First-principles data

a collision-limit estimate on ωB97M-V//PBE0-D3(BJ) with Lindemann falloff run on gas-phase reaction CH3C(CH2)OH → CH2C(CH2)OH + H (remark: not checked against measurements) finished: upper bound on the rate constant as log10(k/s⁻¹), 300 °C, 100 Pa N2 = -17.6